RhSb–ZnO(0001) interface / DFT (r2SCAN) / interface energy 1.36 J/m²
film of cubic LaRh₂(100) on orthorhombic Sb₂S₃(100) / r2SCAN+rVV10 / shortest distance across 2.27 Å / interface dipole -1.85 eV
Au₃Ti–a-Al₂O₃ interface / r2SCAN with HSE06 band edges (remark: a learned potential made the glass; doubtful) / hole barrier 4.006 eV
a-La₀.₇B₀.₃O₁.₂₉N₀.₁₄/GaN interface / DFT (r2SCAN) (remark: a learned potential made the glass) / insulator density 5.446 g/cm³ / insulator's optical permittivity 3.901